transition-state theory on HSE06-D3(BJ)//r²SCAN+rVV10 predicts that the reaction C8H17S* + H2O → OctSH + OH* at a full inhibitor layer of 1-octanethiol (bound by OctSH + OH* → C8H17S* + H2O; 4.2 per nm²) on a-HfO2 slab with 6.7 surface OH per nm² (1.19 nm² cell, gas at 10 Pa) (remark: r2SCAN+rVV10 missed its lab check on layers' densities and losses; one patch of a glass that a learned potential made; the loss may only thin the layer) has a log10(r_net / s⁻¹) per site at 150 °C, competing reactions neglected of 1.9, a log10(r_net / s⁻¹) per site at 250 °C, competing reactions neglected of 1.9, a log10(r_net / s⁻¹) per site at 350 °C, competing reactions neglected of 1.7 and a log10(r_net / s⁻¹) per site at 450 °C, competing reactions neglected of 1.5.
transition-state theory on rev-vdW-DF2//r²SCAN+rVV10 gives the reaction O-H* + Hf(MeCp)2Me(OMe) → O-Hf(MeCp)2(OMe)* + CH4 (Hf(MeCp)2Me(OMe) = methoxo(methyl)bis(methylcyclopentadienyl)hafnium) on dried non-crystalline SiO2 featuring exposed, strained Si sites and free OH groups at an areal density of 1.4 nm⁻² (1.45 nm² cell, gas at 10 Pa) (remark: this method missed its lab check on sticking probabilities; one patch of a glass that a learned potential made; the slab has a lower form; with estimated vibrations) a log10(r_net / s⁻¹) per site at 150 °C, competing reactions neglected of -5.9, a log10(r_net / s⁻¹) per site at 250 °C, competing reactions neglected of -4.2, a log10(r_net / s⁻¹) per site at 350 °C, competing reactions neglected of -4.3 and a log10(r_net / s⁻¹) per site at 450 °C, competing reactions neglected of -4.4.
transition-state theory on optB88-vdW//r²SCAN+rVV10 predicts that the reaction Hf(MeCp)2Me(OMe) → Hf(MeCp)2(OMe)* + Me* (Hf(MeCp)2Me(OMe) = methoxo(methyl)bis(methylcyclopentadienyl)hafnium) at a full inhibitor layer of aniline (bound by aniline → C6H6N* + ½ H2; 2.7 per nm²), less one molecule per cell, on clean W(110) (1.48 nm² cell, gas at 10 Pa) (remark: not checked against measurements; a lower path may exist; a product has no bond to the surface, and might desorb; an unconfirmed saddle; the product can fall back, so it assumes a further step that takes 1 s; with estimated vibrations) has a log10(r_net / s⁻¹) per site at 150 °C, competing reactions neglected of -7.4, a log10(r_net / s⁻¹) per site at 250 °C, competing reactions neglected of -9.2 and a log10(r_net / s⁻¹) per site at 350 °C, competing reactions neglected of -10.5.